We ran r²SCAN on an interstitial Pd atom in monoclinic Al$_7$BN$_8$ in Cm (ordered alloy) and found that its Q$_{Bader}$(Pd), q = +4 is 0.84 e, its Q$_{Bader}$(Pd), q = +2 is 0.36 e, its Q$_{Bader}$(Pd), q = +1 is 0.05 e and its Q$_{Bader}$(Pd), q = 0 is -0.33 e. We ran r2SCAN+rVV10 on an interstitial Pd atom in alpha-bismuth telluride and found that its Q$_{Bader}$(Pd), q = 0 is -0.29 e.